{"formula": "MgIn3Sn2", "sg": "Cmmm, #65", "case": "(0 1 0) face, 7.1 Å film", "xc": "HSE06", "remark": "doubtful: it includes the strain energy of another functional's geometry", "surface energy σ [J/m²]": 0.34}
{"formula": "MgZnSe2", "sg": "I-42d, #122", "case": "(1 1 0) face, 6.2 Å film", "xc": "PBEsol", "surface energy σ [J/m²]": 0.48}
{"formula": "Zr4MnRh3", "sg": "P4/mmm, #123", "case": "(1 1 0) face, 11.4 Å film", "xc": "PBEsol", "surface energy σ [J/m²]": 1.85}
{"formula": "Mg3Zr4", "sg": "I4/mmm, #139", "case": "(0 0 1) face, 16.9 Å film", "xc": "LDA", "remark": "doubtful: it includes the strain energy of another functional's geometry", "surface energy σ [J/m²]": 0.92}
{"formula": "Nb6Mn5Ru", "sg": "Immm, #71", "case": "(0 0 1) face, 12.9 Å film", "xc": "PBEsol", "surface energy σ [J/m²]": 2.86}
{"formula": "IrNi", "sg": "R-3m, #166", "case": "(10-10) face, 3.8 Å film", "xc": "MACE-MPA-0 (machine-learned potential)", "surface energy σ [J/m²]": 2.34}
{"formula": "post-perovskite calcium metastannate", "case": "(1 1 0) face, 12.0 Å film", "xc": "optB86b-vdW", "remark": "doubtful: it includes the strain energy of another functional's geometry", "surface energy σ [J/m²]": 1.84}
{"formula": "Cs2AgNbS4", "sg": "Fddd, #70", "case": "(0 1 0) face, 14.1 Å film", "xc": "r2SCAN", "surface energy σ [J/m²]": 0.22}